DFT results

reaction Mo(C6H6)2(g) + 2 SiH3CH3(g) → MoSi2(s) + 7 C2H2(g) + 5 H2(g) by rev-vdW-DF2 (remark: this method missed its lab check, putting depositions too far uphill) => electronic contribution to the reaction energy 15.03 eV, Gibbs free energy of reaction at 200 °C and 1 bar partial pressure of each gas 7.64 eV, Gibbs free energy of reaction at 300 °C and 1 bar partial pressure of each gas 6.32 eV, Gibbs free energy of reaction at 400 °C and 1 bar partial pressure of each gas 4.98 eV
α-gallium nitride, Fe-N pair (Fe_Ga–N_i), charge +2, spin 2, about C1 symmetry, nucleus: Ga with 4 N at 1.94 to 1.97 Å, 3.26 Å from the atom with the most spin by r2SCAN on HSE06 geometries (remark: may be spin-contaminated) => Voronoi atomic spin population ρ 0.011 electrons
monoclinic hafnium oxide, S-W pair (S_O–W_Hf), charge -1, spin 3/2, on the O site with 3 Hf at a mean 2.08 Å, about C1 symmetry, nucleus: Hf with 7 O at 1.99 to 2.28 Å, 3.84 Å from the atom with the most spin by r2SCAN on HSE06 geometries (remark: hardly checked against measurements for such a metal; the isotropic part lacks core polarization) => ¹⁷⁷Hf Fermi contact hyperfine interaction 4.66 MHz, axial part (A∥ − A_iso)/2 of the ¹⁷⁷Hf hyperfine tensor -0.38 MHz
Au on Ta's site in amorphous Ta4N, mean over sites by DFT (r2SCAN) (remark: a learned potential made the glass) => Q_B(Au) -1.28 e, atomic volume of Au from Bader analysis 21.8 Å3, local magnetic moment of Au 0 μ_B, nearest-neighbour distance from Au 2.50 Å
aqueous oxidation of the Si-Ge bond of SiH2-Ge on an edge of a ten-atom cage cut from silicon and capped with H, as on a (100) face, with Si elsewhere (a cluster model of SiGe) by H2O2, multistep oxidation in 1 M etchant with 3 extra explicit solvent waters by ωB97M-V/SMD//B3LYP-D4 (remark: this method missed its lab check) => electronic energy of the reactant complex relative to the isolated reactants -24.3 kJ mol⁻¹, TS1 electronic energy relative to infinitely separated reactants (Si-O bond forming, 2 H transfers) 47.3 kJ mol⁻¹, electronic energy of INT (adduct) relative to infinitely separated reactants 45.4 kJ mol⁻¹, electronic energy of the second transition state relative to the separated reactants (Ge-O forms, Si-Ge breaks, O-O breaks and 2 H transfers) 65.7 kJ/mol, E_elec(PC) rel. to isolated reactants -432.3 kJ mol⁻¹
gas-phase oxidative addition of HI at Rh(C2H4)2(acac) to form RhH(C2H4)2(acac)I, acac: acetylacetonate by ωB97M-V//ωB97X-D3(BJ) (remark: this method missed its lab check on activation energies; part of the path wasn't followed, so the barrier may be higher) => enthalpic barrier at 298 K from infinitely separated reactants along the singlet reaction path 12.3 kJ mol⁻¹
amorphous indium gallium zinc oxide with an atomic ratio of In:Ga:Zn = 2:1:2, O atom (bonded to 2 In and 1 Zn; 3.44 Å from the defect) at interstitial H (charge +1; as a hydroxyl; nearest metals Zn at 2.5 Å, In at 2.6 Å, In at 2.7 Å, Zn at 2.9 Å and In at 3.1 Å) by HSE06 on r2SCAN geometries (remark: such values missed their lab check; a learned potential made the glass) => C_Q(¹⁷O) -3.81 MHz
Ga-As bond oxidation by H2O2 + H3O⁺ (aqueous, Ga(OH)2(H2O)-AsH2 cluster as a model for GaAs), 3 additional explicit water molecules, 1 M preassociated etchant, stepwise oxidation by ωB97M-V/SMD//B3LYP-D4 (remark: this method missed its lab check; the change with temperature is unreliable; probably too high, as this functional overestimates saddles with a long O-O bond; the metal has fewer neighbors than in many solids, so may react far more easily than its film; the metal may hold too few waters; ωB97M-V's barriers on metals are below measured ones) => activation free energy at 80 °C (largest rise from the reactants or any earlier minimum) 106.0 kJ mol⁻¹, log10 of the per-bond transition state theory rate in s⁻¹ at 80 °C with 1 M preformed etchant complex -2.8
Cu at the Σ3 (112)[1-10] symmetric tilt grain boundary (coherent twin) in bcc W, taking the place of tungsten atoms, 8.13 solute atoms per square nanometre by PBEsol + Landauer transport (remark: the same calculation in r2SCAN missed its lab check on pure metals' clean boundaries; the functionals differ widely on the added resistance; may not be converged) => segregation-induced change in GB specific resistance 0.182 fΩ m², resistance-area product 1.15 fΩ m², ⟨R⟩, average electron reflection probability 51.3 %, ballistic Landauer conductance per unit area 0.4482 ×10¹⁵ S/m²
Al(C2H5)3_ad → Al(C2H5)2_ad + C2H5_ad on Br-precovered Al3Ta(110) (Al-term., 5.7 Br_ad/nm²), 1.4 nm² of surface per periodic cell by harmonic transition-state theory on RPBE//rev-vdW-DF2 (remark: the barrier may be far too high, as the path may not begin at the reactant's lowest pose; the layer rearranges into a higher form than its reference, and a lower one may exist; any barrier to entering the layer is left out; only an estimate, as no saddle converged; may be too fast, as any rise to the separated fragments isn't counted) => log10 γ (reaction probability per gas-phase collision with the surface, no blocking by the layer, 300 °C) -10.4
interstitial O near the interface of Al2O3 on cation-terminated In0.5Ga0.5As(001), 5.8 Å into the amorphous Al2O3 from interface 1, the upper cation-terminated (001) face of In0.5Ga0.5As against Al2O3, bonded to 2 Al + 1 O at charge 0, bonded to 3 Al at charge -2 by hybrid DFT (HSE06) (remark: one site in one model; one charge is only metastable; includes a wider rearrangement of the stack; not converged with the cell's size; this method missed its lab check; includes rebonding) => 1D configuration coordinate offset ΔQ, charge states 0/-2 17.3 amu^½ Å
otherwise H-covered Si(110), band of the symmetric Ga-Cl stretch of Cl bonded to Ga (mixed with the Si-Ga stretch of Ga bonded to two Cl and Si; motion of the slab's own bonds; one mode per cell) at the reacting site after the step GaCl3(g) → GaCl2* + Cl* (at two bonded surface atoms (bare Si and bare Si)), 1.3 nm² cell by DFT-PBEsol (remark: not checked against measurements; the product may have lower forms; less sure, as it couples to atoms that were held; rough, from few k-points) => integrated IR absorption intensity per cell, summed over both in-plane polarisations 52 km/mol
Br-doped CdTe (F-43m, 9.0×10²⁰ cm⁻³, 6.25% of Te sites substituted), r2SCAN+rVV10-optimized lattice of the undoped material, ordered uncharged dopants by DFT (r2SCAN) (remark: not checked against measurements) => Δ(E_F − E_CBM) on switching on spin-orbit coupling for the pristine host in the rigid-band approximation (RBA) at the same n-type carrier density -0.003 eV
reaction Ni(EtCp)2* → Ni(EtCp)* + (EtCp)* on Al/Ni-terminated NiAl(110) precovered with 1.8 CH3CH(CH2)CH3 per nm², 1.64 nm² of surface per periodic cell by r2SCAN+rVV10//rev-vdW-DF2 (remark: the same calculation in rev-vdW-DF2 missed its lab check on clean surfaces' barriers; DFT didn't follow the whole path; it binds differently on the clean surface; the clean surface's value is doubtful) => ΔΔE_TS (covered − clean, each vs. gas phase) 0.21 eV
ZnF2(110) with one added ZnF2 unit, ligand transfer F* + BCl3 → Cl* + BFCl2, which hands Cl to the added Zn atom (originally bonded to 5 F), 1.65 nm² cell by HSE06-D3(BJ)//r2SCAN+rVV10 (remark: not checked against measurements; the product has a lower form) => energy of the separated products relative to the separated reactants -0.79 eV, ΔE_des of the gaseous product 0.69 eV
an extra Ru atom in amorphous GeSe, charge 0, mean over cells by DFT (r2SCAN) (remark: a learned potential made the glass) => atoms-in-molecules charge of Ru in the pre-migration state -0.06 e, net spin moment at the initial site of the migration path 0.0 μ_B, nearest-neighbor distance of Ru in the initial state of migration 2.40 Å, host strain energy at the start of the migration path 1.87 eV